Computed values

tetragonal (P42/nmc) HfO2 with K on 6.25% of the cation sites and compensating vacancies on 4.69% of the O sites, stress-free, one quasi-random Hf30K2O61 cell
functional: DFT-HSE06
remark: not checked against measurements; the tetragonal cell is distorted, and is tetragonal only on average; the cell is held, and may deform if free
mean optical permittivity: 4.28

tetragonal (P42/nmc) ZrO2 with Sr on 3.12% of the cation sites, compensating vacancies on 1.56% of the O sites and uncompensated vacancies on 1.56% of the O sites, stress-free, one quasi-random Zr31SrO62 cell
functional: DFT-PBEsol
remark: not checked against measurements
mean optical permittivity: 5.72

tetragonal (P42/nmc) HfO2 with La on 6.25% of the cation sites and P on 6.25% of the cation sites, stress-free, one quasi-random Hf28La2P2O64 cell
functional: DFT-HSE06
remark: not checked against measurements; the tetragonal cell is distorted, and is tetragonal only on average; the cell is held, and may deform if free
mean optical permittivity: 4.29

tetragonal (P42/nmc) ZrO2:Gd with Gd at a cation-site fraction of 12.5% and compensating V_O at an O-site fraction of 3.12%, clamped to the polar phase's (001) plane at +2% biaxial strain, in its own lowest orientation, one quasi-random Zr28Gd4O62 cell
functional: DFT (LDA)
remark: not checked against measurements; the tetragonal cell is distorted, and is tetragonal only on average
mean optical permittivity: 5.23

(Ge, Sn)-codoped t-ZrO2 (P42/nmc) with dopants on 6.25% and 6.25% of cation sites, respectively, stress-free, one quasi-random Zr28Ge2Sn2O64 cell
functional: r2SCAN+rVV10
remark: not checked against measurements; the cell is held, and may deform if free
mean optical permittivity: 4.98

tetragonal (P42/nmc) Hf0.5Zr0.5O2 with Sc on 9.38% of the cation sites and V on 9.38% of the cation sites, stress-free, one quasi-random Hf13Zr13Sc3V3O64 cell
functional: DFT-r2SCAN
remark: not checked against measurements; the tetragonal cell is distorted, and is tetragonal only on average
mean optical permittivity: 5.05